Simulation summary

| crystal | symmetry | functional | remark | ΔH_mix relative to Cu8Ti3 (C2/m) and Cu8Pt3 (C2/m) [meV per atom] |
|---|---|---|---|---|
| Pt2TiCu8 | #8 | optPBE-vdW | doubtful: it includes the strain energy of another functional's geometry | -43.84 |